{"formula": "HfTiMoPt", "sg": "F-43m", "xc": "DFT-r2SCAN", "bulk modulus K [GPa]": 196}
{"formula": "Cu6SnO8", "sg": "Fm-3m", "xc": "r²SCAN+U", "O 2p orbital occupancy per atom": 5.1, "occupied O 2p band center relative to the valence band maximum [eV]": -3.93}
{"formula": "Co₅Al", "sg": "P-62m, no. 189", "xc": "DFT-r2SCAN", "bulk modulus K [GPa]": 203}
{"formula": "Sr₂In₅Sn", "sg": "I4mm, no. 107", "xc": "DFT-r2SCAN", "remark": "metallic, and in good metals electrons carry most of the heat", "Pugh's ratio B/G": 1.56, "longitudinal sound velocity [km s⁻¹]": 3.15, "transverse sound velocity [km s⁻¹]": 1.85, "average acoustic velocity [km s⁻¹]": 2.05, "Debye temperature T_D [K]": 197, "theoretical minimum κ_L [W m-1 K-1]": 0.40}
{"formula": "ErPtF7", "sg": "P21/c", "xc": "DFT-r2SCAN", "bulk modulus K [GPa]": 62}
{"formula": "LaIrSn₂", "sg": "Cmcm, no. 63", "xc": "DFT-r2SCAN", "Bader partial charge averaged over La sites [e]": 1.47, "Bader partial charge averaged over Ir sites [e]": -1.51, "Bader partial charge averaged over Sn sites [e]": 0.02}
{"formula": "Nb₃MnGa₂C₂", "sg": "P3m1, no. 156", "xc": "DFT-r2SCAN", "Ga 4p orbital occupancy per atom": 2.2, "Ga 4p-band center vs. E_F (occupied states) [eV]": -3.17, "C 2p orbital occupancy per atom": 3.2, "C 2p-band center vs. E_F (occupied states) [eV]": -4.79}
{"formula": "La₃Y₂Sn₃", "sg": "P6₃/mcm, no. 193", "xc": "DFT-r2SCAN", "net magnetization [Bohr magnetons per atom]": 0.3}